| Formula | Space group | Theory | Result |
|---|---|---|---|
| Ca2AgGa7 | P-4m2 | r2SCAN | resistivity times mean free path along worst axis 64.2 ×10⁻¹⁶ Ω m² |
| LaMg2Pd2 | I4/mmm | r2SCAN | resistivity times mean free path along worst axis 15.1 ×10⁻¹⁶ Ω m² |
| Hf4NiIr | I422 | r2SCAN | resistivity times mean free path along worst axis 16.4 ×10⁻¹⁶ Ω m²; spin polarisation of current -20 % |
| Zr2AlSn | P21/m | r2SCAN | resistivity times mean free path along worst axis 33.7 ×10⁻¹⁶ Ω m² |
| MgCuSi | C2/m | r2SCAN | resistivity times mean free path along worst axis 18.0 ×10⁻¹⁶ Ω m² |
| LaNi5P3 | Cmcm | r2SCAN | resistivity times mean free path along worst axis 24.3 ×10⁻¹⁶ Ω m² |
| AuZn15 | P-6m2 | r2SCAN | resistivity times mean free path along worst axis 14.5 ×10⁻¹⁶ Ω m² |
| Ta2V4Au3C3 | C2/c | r2SCAN | resistivity times mean free path along worst axis 20.9 ×10⁻¹⁶ Ω m² |
| Ba3Ag4Au2 | C2/m | r2SCAN | resistivity times mean free path along worst axis 38.3 ×10⁻¹⁶ Ω m² |
| CaCu5-type LaCu5 | - | r2SCAN | resistivity times mean free path along worst axis 14.4 ×10⁻¹⁶ Ω m² |
| Sc4MgRhCu2 | R-3m | r2SCAN | resistivity times mean free path along worst axis 15.9 ×10⁻¹⁶ Ω m² |
| Ta2Ni7 | C2/m | r2SCAN | resistivity times mean free path along worst axis 22.5 ×10⁻¹⁶ Ω m² |
| MgPdIn4 | I4/mcm | r2SCAN | resistivity times mean free path along worst axis 20.1 ×10⁻¹⁶ Ω m² |
| Sr2AuZn4Ga3 | P-4m2 | r2SCAN | resistivity times mean free path along worst axis 22.1 ×10⁻¹⁶ Ω m² |
| MnPd12Sn3 | P4/mmm | r2SCAN | resistivity times mean free path along worst axis 28.2 ×10⁻¹⁶ Ω m²; spin polarisation of current 12 % |
| MgAgIn14 | P4/mmm | r2SCAN | resistivity times mean free path along worst axis 12.7 ×10⁻¹⁶ Ω m² |
| Ca7Cu3 | P63mc | r2SCAN | resistivity times mean free path along worst axis 25.3 ×10⁻¹⁶ Ω m² |
| Hf2NbZn3 | P4/mmm | r2SCAN | resistivity times mean free path along worst axis 55.2 ×10⁻¹⁶ Ω m² |
| Sr4PdAu2 | Cm | r2SCAN | resistivity times mean free path along worst axis 33.4 ×10⁻¹⁶ Ω m² |
| Pd2TiGe | I4/mmm | r2SCAN | resistivity times mean free path along worst axis 42.1 ×10⁻¹⁶ Ω m² |
| La2AuSb | Cmcm | r2SCAN+rVV10 | resistivity times mean free path along worst axis 109 ×10⁻¹⁶ Ω m² |
| Pd7Ag4Au | P-1 | r2SCAN | resistivity times mean free path along worst axis 18.7 ×10⁻¹⁶ Ω m² |
| HfZrFeSi2 | C2/m | r2SCAN | resistivity times mean free path along worst axis 40.3 ×10⁻¹⁶ Ω m² |
| Nb4VW3 | Pmmm | r2SCAN | resistivity times mean free path along worst axis 13.4 ×10⁻¹⁶ Ω m² |
| LaNiCuGe2 | P4/nmm | r2SCAN | resistivity times mean free path along worst axis 22.2 ×10⁻¹⁶ Ω m² |
| Sm3Tl5 | Cmcm | r2SCAN | resistivity times mean free path along worst axis 30.1 ×10⁻¹⁶ Ω m² |
| Ti2Ni3Cu2 | C2/m | r2SCAN | resistivity times mean free path along worst axis 23.5 ×10⁻¹⁶ Ω m² |
| LaZnGa2 | Cmcm | r2SCAN | resistivity times mean free path along worst axis 24.5 ×10⁻¹⁶ Ω m² |
| CaHfAu2 | P4/mmm | r2SCAN | resistivity times mean free path along worst axis 28.3 ×10⁻¹⁶ Ω m² |
| Pd5PtAl2 | Pbam | r2SCAN | resistivity times mean free path along worst axis 11.0 ×10⁻¹⁶ Ω m² |
| Y3ZrBi5 | P63/mcm | r2SCAN+rVV10 | resistivity times mean free path along worst axis 53.8 ×10⁻¹⁶ Ω m² |
| Re6P13 | R-3 | r2SCAN | resistivity times mean free path along worst axis 167 ×10⁻¹⁶ Ω m² |